{"compound": "Mg2STe", "space_group": "P1", "method": "MS0", "energy difference ΔE with respect to the I-42d ordered configuration [meV/atom]": 20.94}
{"compound": "Ni2Fe3Co2", "space_group": "R3m", "method": "PBEsol", "ΔHf [eV per atom]": 0.05}
{"compound": "Cr3Ti3C4", "space_group": "P3m1", "method": "PBEsol", "electronic DOS in a window of about ±0.2 eV centered on the Fermi energy [states/eV per atom]": 0.906, "degree of spin polarisation around EF [%]": 24.86, "largest local spin magnetic moment μ_spin [μ_B]": 0.603}
{"compound": "NbHf3C3N", "space_group": "Amm2", "system": "constrained to the Hf3ZrC3N lattice", "method": "BEEF-vdW", "calculated band-gap energy [eV]": 0.00}
{"compound": "MgCu4Zr", "space_group": "F-43m", "method": "HSE12", "bulk modulus [GPa]": 111}
{"compound": "SnTlSbBr6", "space_group": "P312", "method": "TASK", "calculated band-gap energy [eV]": 3.29}
{"compound": "C6H6N2O2Te", "space_group": "P-1", "system": "at 2 GPa", "method": "LDA", "remark": "doubtful", "CBM effective mass [m_0]": 2.20}
{"compound": "RhV3Sc2", "space_group": "R-3m", "method": "AM05", "mean atomic volume [A^3/atom]": 15.9}
{"compound": "Sn3Cd4SeTe6", "space_group": "C2/m", "method": "r2SCAN", "crystallographic density Dx [g/cc]": 6.735, "mean NN distance [angstrom]": 3.012, "cell length a [angstrom]": 13.80, "cell length b [angstrom]": 6.144, "c-axis lattice parameter [angstrom]": 9.682, "angle β between the conventional lattice vectors a and c [degrees]": 97.50}
{"compound": "AlTlAgNaS4", "space_group": "I-4", "system": "constrained to the CuAgTlAlS4 lattice", "method": "WC", "harmonic mean of the directional hole effective masses [m_0]": 1.192}
{"compound": "Bi2CN2O2", "space_group": "P-3m1", "system": "+1.2% biaxial strain in the (10-10) plane", "method": "r2SCAN", "calculated band-gap energy [eV]": 2.33}
{"compound": "Pd8Ta", "space_group": "I4/mmm", "method": "r2SCAN+rVV10", "mean atomic volume [A^3/atom]": 14.8}
{"compound": "InPt2", "space_group": "P6_3/mmc", "system": "(0001)-plane biaxial strain: +2%", "method": "PBEsol", "mean atomic volume [A^3/atom]": 17.1}
{"compound": "K2HgF6", "space_group": "Fm-3m", "method": "PET-MAD-S 1.6 (machine-learned potential)", "mean atomic volume [A^3/atom]": 16.1}
{"compound": "Hg3Zn5S6Se2", "space_group": "P3m1", "method": "r2SCAN", "remark": "doubtful: the gap is so narrow that the bands may be inverted", "harmonic mean of the directional hole effective masses [m_0]": 0.189}
{"compound": "AuAgPd8", "space_group": "P2/m", "method": "PBEsol", "mean atomic volume [A^3/atom]": 15.0}
{"compound": "Ni2PtFe", "space_group": "P4/mmm", "method": "PBEsol", "electronic DOS in a window of about ±0.2 eV centered on the Fermi energy [states/eV per atom]": 0.883, "degree of spin polarisation around EF [%]": -56.78, "GH [GPa]": 107.1, "polycrystalline Young's modulus (Hill) [GPa]": 278.7, "C11 [GPa]": 332.6, "C12 [GPa]": 184.2}
{"compound": "Ni3CoPd2Ir2Si4", "space_group": "Fmm2", "system": "[010], [100] shear strain component = +0.75%", "method": "HSE06", "electronic DOS in a window of about ±0.4 eV centered on the Fermi energy [states/eV per atom]": 0.318, "strain energy [meV/atom]": 0.237, "shear stress [GPa]": 0.823}
{"compound": "C2H12Ga2N2", "space_group": "P2_1/c", "system": "external pressure of 4 GPa", "method": "HSE06+D3(BJ)", "calculated band-gap energy [eV]": 5.71}
{"compound": "B5P2AsSb2", "space_group": "R3m", "system": "ordered R3m structure with 12% unlike-atom pairs", "method": "PET-OMAD-S (machine-learned potential)", "mean atomic volume [A^3/atom]": 14.4}
{"compound": "GaZnTiZr", "space_group": "I-4m2", "system": "(001)-plane biaxial strain: -2.4%", "method": "r2SCAN", "electronic DOS in a window of about ±0.2 eV centered on the Fermi energy [states/eV per atom]": 0.731, "Fermi-surface average of vF [10⁵ m/s]": 3.684, "strain energy [meV/atom]": 8.808, "average in-plane stress (σxx + σyy)/2 (tensile > 0) [GPa]": -3.362}
{"compound": "Ga2Ti", "space_group": "Cmmm", "method": "SevenNet-0 (machine-learned potential)", "wavenumber of the lowest-lying optical phonon at the Brillouin zone centre (negative if imaginary) [cm^-1]": 95.71}
{"compound": "GaAs3Sb4Se4Te8", "space_group": "Pm", "method": "rev-vdW-DF2", "crystallographic density Dx [g/cc]": 6.183, "mean NN distance [angstrom]": 2.867, "cell length a [angstrom]": 7.109, "cell length b [angstrom]": 4.109, "c-axis lattice parameter [angstrom]": 19.65, "angle β between the conventional lattice vectors a and c [degrees]": 97.59}
{"compound": "InBiCa2S5", "space_group": "Cmc2_1", "system": "external pressure of 6 GPa", "method": "HSE06", "cell length a [angstrom]": 3.866, "cell length b [angstrom]": 16.75, "c-axis lattice parameter [angstrom]": 11.87, "crystallographic density Dx [g/cc]": 4.877, "mean NN distance [angstrom]": 2.593, "minimum first-shell distance around S [angstrom]": 2.362}
{"compound": "Ta2MgS4", "space_group": "Imm2", "method": "SCAN", "remark": "doubtful: it includes the strain energy of another functional's geometry", "ΔHf [eV per atom]": -1.33}
{"compound": "GaFe5Si2", "space_group": "I4/mmm", "method": "PBEsol", "remark": "without LO-TO splitting", "highest Γ-point phonon frequency [cm^-1]": 380}
{"compound": "TiMo2WSe8", "space_group": "P3m1", "system": "under uniaxial strain of +3.6% in the [11-20] direction", "method": "r2SCAN+D3(BJ)", "mean strain normal to the load axis [%]": -0.786}
{"compound": "Ga2AuAgSe4", "space_group": "I-4", "system": "under uniaxial strain of +0.75% in the [100] direction", "method": "r2SCAN", "strain energy [meV/atom]": 0.161, "uniaxial stress (tension positive) [GPa]": 0.284}
{"compound": "Hg3S2Te", "space_group": "P6_3mc", "system": "constrained to the Cd3S2Te lattice", "method": "HSE06", "calculated band-gap energy [eV]": 0.00}
{"compound": "CuCoNb2", "space_group": "I4/mmm", "system": "under uniaxial strain of -3% in the [110] direction", "method": "r2SCAN", "mean atomic volume [A^3/atom]": 14.2}
{"compound": "Sc2MgSiS6", "space_group": "R-3", "method": "SevenNet-0 (machine-learned potential)", "remark": "without LO-TO splitting", "highest Γ-point phonon frequency [cm^-1]": 344}
{"compound": "Co2In", "space_group": "P63/mmc", "method": "PET-OMat-S (machine-learned potential)", "wavenumber of the lowest-lying optical phonon at the Brillouin zone centre (negative if imaginary) [cm^-1]": -96.39}